rVV10 gives monoclinic C12H8AgN5O3 (C2) (at 4 GPa) an electron band mass of 1.88 m_0.
r²SCAN gives tetragonal Ta7Ti (P4/mmm) (+1% uniaxial strain along [001]) a volume of 18.0 A^3/atom.
GGA-PBEsol predicts that rhombohedral AlIr4Nb2Ti (R-3m) has a lowest optical phonon frequency at Γ (imaginary shown as negative) of -36.16 cm-1.
PBEsol0 gives rhombohedral BaF12Sn2Sr (R-3m) a calculated bandgap of 7.98 eV.
GGA-PBEsol gives orthorhombic Au2BiK4P (Amm2) a volume of 31.3 A^3/atom.
LDA gives tetragonal Ag7Ru (I4/mmm) a DOS within ~0.4 eV of E_F of 0.738 states/eV per atom and a highest spin moment of any atom of 0.610 μB.
PBEsol+DMFT gives orthorhombic Co2Fe5Ni (Cmm2) (+2% uniaxial strain along [100]) a largest lasting magnetic moment of any d shell in the paramagnetic regime of 1.902 μB and a max. instantaneous d moment of 2.402 μB.
BLYP gives Mn4Ir3PtSn4 (P-43m) (spins tetrahedral) a net magnetization of 0.00 μB per atom.
r²SCAN gives monoclinic HgK2S4Sn (C2) a volume of 28.0 A^3/atom.
rVV10 predicts that trigonal Nb3S4Se4Ti (P3m1) has a DOS within ~0.4 eV of E_F of 0.580 states/eV per atom, a spin polarization P close to the Fermi level of -5.79 % and a highest spin moment of any atom of 0.320 μB.
GGA-PBEsol gives orthorhombic Cu5NbRuW (Pmm2) (on the lattice of NbWRuCo5) a DOS within ~0.2 eV of E_F of 0.879 states/eV per atom.
BLYP predicts that tetragonal FePt2Zn (P4/mmm) has a DOS within ~0.2 eV of E_F of 0.461 states/eV per atom, a mean Fermi velocity ⟨v_F⟩ of 5.696 10⁵ m/s, a spin polarization P close to the Fermi level of -40.89 % and a highest spin moment of any atom of 3.002 μB.